First-principles data

Compound; Symmetry; Method; net spin moment [μB/atom]
Ga2Mg3Y; P6/mmm; r²SCAN; 0.00